First-principles data

r2SCAN gives a Ga dangling bond (backed by three N) near the interface of Si3N4 on the polar faces of Al0.25Ga0.75N (0.6 Å into the Al0.25Ga0.75N from interface 1, the metal face, (0001), of Al0.25Ga0.75N against Si3N4, total charge 0, reaction: Ga-H → bare Ga + H on a nearby anion) (remark: one path at one site in one model; the products have a lower arrangement; not checked against measurements) a reaction energy of 1.71 eV.
LDA on r2SCAN+rVV10 geometries predicts that a free-standing (111) film of 5 cation layers cut from rhombohedral (R3) HfO2 (indexed on a 5.1 × 5.1 × 5.1 Å cell, with 2 × (O replaced by NH) on each face per 44 Å² cell, faces named by its polarization as cut) (remark: not checked against measurements; the film left that phase as it relaxed, and what it became depends on the search; rough, as the bare film leaves this phase) has a ΔE per O → NH substitution vs. the bare slab (NH$_3$ in, H$_2$O out, negative if favorable) of 0.908 eV.
rev-vdW-DF2 predicts that NH$_3$* + Cl* → NH$_2$* + HCl* over Mo(321) at an Cl precoverage of 7.2 per nm² (surface cell area 1.11 nm²) (remark: not checked against measurements) has a reaction energy with each species adsorbed separately of 1.34 eV.
RPBE on r2SCAN+rVV10 geometries gives an orthorhombic (Pca2_1) Hf$_{0.5}$Zr$_{0.5}$O$_2$(001) ferroelectric capacitor with Ti-terminated TiN(111) electrodes at zero bias (ordered-alloy film 8 cation planes thick, rock-salt TiN strained to match it, abrupt single-domain model, polarization from the cubic fluorite reference, top interface with Ta taking the metal sites of the electrode's first plane, P pointing toward the top interface) (remark: the same calculation in HSE06 missed its lab check) a φ$_{Bn}$ at the interface where P points from the electrode into the film of 0.82 eV, a Φ$_n$ (P pointing toward the interface) of 1.17 eV, an E$_F$ − E$_V$ at the interface that the polarisation points away from of 3.34 eV and a Φ$_p$ (P pointing toward the interface) of 2.99 eV.
LAK + Landauer transport predicts that P-decorated Σ27 (115)[1$\bar{1}$0] STGB in face-centered cubic Cu (solute in place of Cu, solute density per area 3.01 nm⁻²) (remark: the same calculation in r2SCAN missed its lab check on pure metals' clean boundaries; may depend on the cell's size; may not be converged; the boundary changed form in its last relaxation) has an increase in resistance-area product over the clean boundary of 0.253 fΩ m², a RA of 0.377 fΩ m², a mean electron reflectivity of 29.8 % and an areal Landauer conductance of 0.7909 ×10¹⁵ S/m².
HSE06 ΔSCF on r2SCAN geometries gives a Zn atom (neighbours O at 1.90, 1.91 and 1.94 Å; nearest metal Zn at 2.83 Å) in Ga-Zn-O in the amorphous phase (Ga:Zn at. ratio 1:1) (quenched, defect-free, sample ID 5) (remark: not checked against measurements; a learned potential made the glass) an E$_B$(Zn 2p) − ⟨E$_B$(Zn 2p, defect-free film)⟩ of 0.73 eV.
HSE06 on r2SCAN geometries predicts that an O atom (bonded to 1 In and 2 Ga; 2.66 Å from the defect) at an O vacancy holding one H (charge +1; as H on metal; the missing O was bonded to 1 In and 2 Ga; nearest metals Ga at 1.8 Å, Ga at 1.9 Å, In at 2.1 Å, Ga at 3.0 Å and Ga at 3.3 Å) in In-Ga-O in the amorphous phase (In:Ga at. ratio 1:2) (remark: such values missed their lab check; a learned potential made the glass) has a C_Q (e²qQ/h) of ¹⁷O of 5.85 MHz.
rev-vdW-DF2 predicts that an ordered monolayer of the thiol C11H24S (R-SH → RS* + H*, R = undecyl, H* on a surface anion) on clean rutile SnO$_2$ (110) surface (remark: not checked against measurements; sensitive to the slab's thickness; a small difference, which magnifies errors) has a ΔE$_{rxn}$ per additional molecule for a coverage change from 2.33 to 3.11 nm⁻² (exothermic if negative) of -2.2 eV and a ΔE$_{rxn}$ per additional molecule for a coverage change from 3.11 to 4.66 nm⁻² (exothermic if negative) of -0.9 eV.